First-principles data

[HSE06] ZnGeTeO6 (P312, trigonal): calculated E_g = 4.06 eV
[r2SCAN+U+rVV10] CuS4O13 (P21/c) (remark: the magnetic order is undecided): max. atomic moment = 0.79 Bohr magnetons, magnetic polarization J = 0.05 T, energy of the lowest non-ferromagnetic order relative to the ferromagnetic state = 0.0 meV per magnetic atom
[r2SCAN+D4] MoW2S6 (Cmcm, orthorhombic), V_S[0]: change in total cell magnetization due to one vacancy = 0.00 Bohr magnetons
[r2SCAN] SrCu2O2 (C2/m): magnetization M = 0.00 Bohr magnetons per atom
[r2SCAN] GaSc2ZnCuO6 (P2/m, monoclinic): volume per atom = 11.8 Å³ per atom
[HSE06] Pb3V2O8 (R-3m): calculated E_g = 4.31 eV
[r2SCAN] Mn4BaO8 (I4/m, tetragonal): volume per atom = 10.9 Å³ per atom
[r2SCAN+rVV10] TiRaO3 (R3m, rhombohedral), (12-32) facet: surface energy γ = 1.14 J/m²
[r2SCAN] Ir2CuO6 (P321, trigonal), (11-21) facet: surface energy γ = 1.47 J/m²
[HSE06] Sr3BO3P (P63/mmc, hexagonal): calculated direct band gap = 3.19 eV, calculated E_g^SOC = 2.95 eV
[HSE06] TaDyCa2O6 (Pc, monoclinic) (remark: 4f levels left out): calculated E_g = 6.12 eV
[r2SCAN+U] MnSiO3 (C2/c): G = 46 GPa, modulus of elasticity = 119 GPa
[r2SCAN] SnPt4 (P4/m, tetragonal): magnetization M = 0.00 Bohr magnetons per atom
[r2SCAN+U+rVV10] copper(II) molybdate (CuMoO4) (Imma, orthorhombic): calculated E_g = 2.29 eV
[r2SCAN] Ru2FePa (I4/mmm, tetragonal): ρ_calc = 12.63 g/cm^3, formation energy with respect to competing phases = 156 meV atom⁻¹, cohesive energy per atom = 6.11 eV/atom, N(E_F) = 0.56 per eV per atom
[r2SCAN+U] zinc metatitanate (ZnTiO3) (Imma, orthorhombic): compression modulus = 160 GPa